Computed values

Within r2SCAN meta-GGA, the cadmium lead gallium oxide CdPb<sub>3</sub>Ga<sub>4</sub>O<sub>10</sub> (space group P1) is found to have a formation energy per atom of -1.62 eV atom⁻¹.
the sodium lutetium iodide Na<sub>3</sub>LuI<sub>6</sub> (space group R3) was studied in r²SCAN+SOC, where its formation energy per atom equals -1.63 eV atom⁻¹.
Within DFT-LDA, the strontium magnesium carbide SrMgC<sub>4</sub> (space group Cmmm) (remark: doubtful: it includes the strain energy of another functional's geometry) is found to have a formation energy per atom of 0.40 eV atom⁻¹.
Within HSE06 hybrid DFT, intermetallic TaIrCo (space group P6<sub>3</sub>/mmc) is found to have a formation energy per atom of -0.35 eV atom⁻¹.
Within r2SCAN meta-GGA, LiNbO3-type ZnSnO<sub>3</sub> (space group R3c) is found to have a formation energy per atom of -1.74 eV atom⁻¹.
intermetallic Hf<sub>2</sub>TaIn (space group P4/mmm) was studied in optB86b-vdW, where its formation energy per atom equals -0.10 eV atom⁻¹.
ordered Si<sub>0.5</sub>Ge<sub>0.5</sub> (space group I2<sub>1</sub>2<sub>1</sub>2<sub>1</sub>) was studied in r2SCAN meta-GGA, where its formation energy per atom equals 0.01 eV atom⁻¹.
Within PET-OMat-S (machine-learned potential), Ti<sub>3</sub>Pt<sub>3</sub>Ge<sub>2</sub>Si (space group P3m1) is found to have a formation energy per atom of -0.90 eV atom⁻¹.